According to HSE, the (001) face of CaC2 (calcium carbide) (I4/mmm, No. 139) (t_film = 12.7 Å) has a calculated Eg of 3.0 eV. According to GGA-PBEsol, the (010) face of AgGaSeTe (Cc, No. 9) (t_film = 4.3 Å) has a surface energy σ of 0.3 J/m2. According to RPBE, the (100) face of FeAlF5 (Immm, No. 71) (t_film = 9.0 Å) has an electron affinity (EA) of 3.7 eV. According to vdW-DF, the (110) face of Sn7S2Se5 (C2/m, No. 12) (t_film = 8.1 Å) has a surface energy σ of 0.3 J/m2. At the PBE+D3 level, a sheet of gamma-GaSe (R3m) (1 layer) shows an ionisation energy of 5.8 eV. In experiments on GaSe (phase not stated), the ionisation energy is 5.4 eV. According to HSE, the (010) face of Pb4SnSe5 (R-3m, No. 166) (t_film = 4.3 Å) has a calculated Eg of 1.9 eV. At the GGA-PBEsol level, CuIn2O4 (I41/amd, No. 141) shows a cell length a of 6.301 Å and a lattice constant c of 8.914 Å. At the PBE+D3(BJ) level, In6Te2Se3S (Cm, No. 8) shows an average volume per atom of 31 Å3/atom.